Within derived from HSE06, and from the study of doping limits (r2SCAN+rVV10, against HSE06's band edges), Sr3P2H4 (Pna21, No. 33) is found to have a Fermi energy range ΔEF between the two doping limits of 0.84 eV.

Within derived from HSE06, and from the study of doping limits (r2SCAN, against HSE06's band edges), Zn2PtO4 (P21/m) is found to have a Fermi energy range ΔEF between the two doping limits of 0.97 eV.

Within derived from HSE06, and from the study of doping limits (r2SCAN, against HSE06's band edges), Li2ZnSiTe4 (I-4, No. 82) is found to have a Fermi energy range ΔEF between the two doping limits of 0.89 eV.

NaMg2GaTe4 (Pc) was studied in derived from HSE06, and from the study of doping limits (r2SCAN+rVV10, against HSE06's band edges), where its Fermi energy range ΔEF between the two doping limits equals 0.56 eV.

InAlSe3 (Cc, No. 9) was studied in derived from HSE06, and from the study of doping limits (r2SCAN, against HSE06's band edges), where its Fermi energy range ΔEF between the two doping limits equals 2.04 eV.

LiMg2BeGa3Te8 (P-4, No. 81) was studied in derived from HSE06, and from the study of doping limits (r2SCAN, against HSE06's band edges), where its Fermi energy range ΔEF between the two doping limits equals 0.61 eV.

MgP2 (Pna21, No. 33) was studied in derived from HSE06, and from the study of doping limits (r2SCAN, against HSE06's band edges), where its Fermi energy range ΔEF between the two doping limits equals 2.40 eV.

ordered Cs0.125K0.875Si (P4122, No. 91) was studied in derived from HSE06, and from the study of doping limits (r2SCAN+rVV10, against HSE06's band edges), where its Fermi energy range ΔEF between the two doping limits equals 1.75 eV.

Within derived from HSE06, and from the study of doping limits (r2SCAN+rVV10, against HSE06's band edges), SrLaInSeS3 (Pmc21, No. 26) is found to have a Fermi energy range ΔEF between the two doping limits of 0.62 eV.

Within derived from HSE06, and from the study of doping limits (r2SCAN+rVV10, against HSE06's band edges), AgAl5S8 (F-43m, No. 216) is found to have a Fermi energy range ΔEF between the two doping limits of 0.52 eV.

Within derived from HSE06, and from the study of doping limits (r2SCAN, against HSE06's band edges), Ga2MoO6 (P42/mnm, No. 136) is found to have a Fermi energy range ΔEF between the two doping limits of 0.62 eV.

wurtzite-derived Mg2SbN3 was studied in derived from HSE06, and from the study of doping limits (r2SCAN+rVV10, against HSE06's band edges), where its Fermi energy range ΔEF between the two doping limits equals 2.51 eV.

RbTaW6S14 (P-6, No. 174) was studied in derived from HSE06, and from the study of doping limits (r2SCAN+rVV10, against HSE06's band edges), where its Fermi energy range ΔEF between the two doping limits equals 0.00 eV.

Within derived from HSE06, and from the study of doping limits (r2SCAN, against HSE06's band edges), Li2Zn3SnS6 (P-421m) is found to have a Fermi energy range ΔEF between the two doping limits of 0.53 eV.

Within derived from HSE06, and from the study of doping limits (r2SCAN, against HSE06's band edges), K3CaMg5Al3P8 (P1, No. 1) is found to have a Fermi energy range ΔEF between the two doping limits of 0.85 eV.

Within derived from HSE06, and from the study of doping limits (r2SCAN, against HSE06's band edges), LiMg14InSeS15 (P2/m, No. 10) is found to have a Fermi energy range ΔEF between the two doping limits of 0.64 eV.